DFT results

reconstructed F-terminated a-SiO2 surface, one impact of a neutral 25 eV Kr atom, incident along the normal, aimed at a point 0.1 Å from the highest Si atom, on a line that passes 0.89 Å from F 0.8 Å above the top and 0.10 Å from Si 0.4 Å below the top, slab at 0 K, depths below the host's highest atom, negative above it by r2SCAN molecular dynamics (remark: the total energy wasn't well conserved; one trajectory, not a mean; a learned potential made the glass) => ΔE_pot(t = 347.7 fs) 11.49 eV, ΔE_pot(t = 431.7 fs) 10.04 eV